Computed values

monoclinic Ga3InO6 [Cm], uniaxial strain ∥ [001]: -3% by GGA-PBE => longest distance from In to its first shell of neighbours 2.067 Å, mean transverse strain 1.256 %
orthorhombic TaLaPb2O6 [Pmm2], pressure: 1.5 GPa by HSE06@PBE => theoretical band gap 2.9 eV